Calculations on Fm-3m LaBi(100) on Pm-3m BaMoO3(100) with r2SCAN+rVV10 yield a work of separation of 1.29 J/m², a shortest distance across of 2.51 Å and a contact potential of 0.479 eV.
With r2SCAN+rVV10, we obtain for AgAlTe2(101) with a Ca3GeO(100) overlayer a work of separation of 1.27 J/m², a shortest distance across of 2.47 Å and an interface dipole of -1.95 eV.
With r2SCAN+rVV10, we obtain for MgGeO3(010) with a NbAs2(001) overlayer (remark: this method failed a lab check: work of separation) a work of separation of 0.986 J/m².
With r2SCAN+rVV10, we obtain for Sr2Ta2O7(010) with a Si(100) overlayer a work of separation of 0.937 J/m², a shortest distance across of 1.72 Å and an interface dipole of 1.72 eV.
Calculations on a Ru(0001)/Ta2O5(110) stack with r2SCAN+rVV10 (remark: this method failed a lab check: a work of adhesion's change between two substrates) yield a work of separation of 1.48 J/m², a work of adhesion (at most twice the metal's surface energy) of 1.48 J/m² and a contact angle of 123 degrees.
Calculations on SiSe2(010) with a CuAl(001) overlayer with r2SCAN+rVV10 (remark: this method failed a lab check: work of separation) yield a work of separation of 0.614 J/m².
Calculations on ScB12(100) with an YIr2(100) overlayer with r2SCAN+rVV10 yield a work of separation of 4.26 J/m², a shortest distance across of 2.05 Å and a contact potential of -1.86 eV.
Calculations on Ag(111) with a LaGa2(0001) overlayer with r2SCAN+rVV10 yield a work of separation of 2.06 J/m², a shortest distance across of 2.58 Å and a contact potential of -0.182 eV.